1. Mn-Pd-Ga compound MnPd14Ga [#123]: r²SCAN formation energy -0.22 eV per atom
2. potassium uranium plutonium bromide KUPuBr6 [#163]: r²SCAN+U formation energy -1.87 eV per atom
3. Pu-Pt-In compound PuPt2In7 [#139]: r²SCAN formation energy -0.47 eV per atom
4. Sr-La-In compound SrLa6In5 [#71]: r²SCAN formation energy -0.51 eV per atom
5. zirconium vanadium telluride Zr2VTe4 [#12]: r²SCAN+rVV10 formation energy -0.96 eV per atom
6. Ir-Pt-Zn compound IrPt2Zn4 [#65]: r²SCAN formation energy -0.40 eV per atom
7. Cu3O2(BO3) [#14]: r²SCAN formation energy -1.22 eV per atom
8. strontium tantalum ruthenium arsenide SrTaRuAs2 [#119]: r²SCAN formation energy -0.73 eV per atom
9. Cs2USe3 [Cmcm]: r²SCAN+rVV10 formation energy -1.52 eV per atom
10. C30H36N2O2 [#2]: r²SCAN+rVV10 formation energy -0.15 eV per atom
11. ordered LaAs0.8P0.2 [#71]: r²SCAN+rVV10 formation energy -1.83 eV per atom
12. C10H16N8O3 [I41]: r²SCAN+rVV10 formation energy -0.22 eV per atom
13. PbRuTeO6 [P312]: r²SCAN formation energy -1.19 eV per atom
14. Fr2EuP2O7 [#15]: r²SCAN formation energy -2.65 eV per atom
15. Sr3Pd2Bi3 [Cmcm]: r²SCAN+rVV10 formation energy -0.87 eV per atom
16. NaTl [Fd-3m]: r²SCAN formation energy -0.17 eV per atom; vs measured: formation enthalpy -33.08 kJ/mol (298 K)
17. Mg-Ni-In compound Mg3NiIn [#51]: r²SCAN formation energy -0.08 eV per atom
18. Y-Rh-Sn compound Y2Rh2Sn3 [#12]: r²SCAN formation energy -0.78 eV per atom
19. La-Fe-Ni compound La2Fe2Ni15 [#166]: r²SCAN formation energy -0.15 eV per atom
20. Li2CrV(PO4)2(OH)2 [#2]: r²SCAN+U formation energy -2.36 eV per atom
21. Nb-Co-Ni compound NbCoNi [#63]: r²SCAN formation energy -0.12 eV per atom
22. Zr-Mn-Fe compound Zr2MnFe [#123]: r²SCAN formation energy -0.03 eV per atom
23. cesium tin fluoride CsSnF3 [#62]: r²SCAN formation energy -2.70 eV per atom
24. strontium ruthenium oxide SrRuO3 [#194]: r²SCAN formation energy -2.01 eV per atom